First-principles data

We ran r2SCAN+rVV10 on SiMe3Cl adsorbed on dried amorphous SiO2, with strained, exposed Si and 1.4 free OH per nm² (coverage 0.69 per nm², intact) (remark: one small patch, and a learned potential made the glass; the surface is metastable, as it has a lower form) and found that its deformation energy of the surface is 0.04 eV, its E_def(adsorbate) is 0.03 eV, its interaction energy of the strained adsorbate and surface in the distortion/interaction analysis is -0.76 eV and its nonlocal dispersion component of E_ads is -0.40 eV.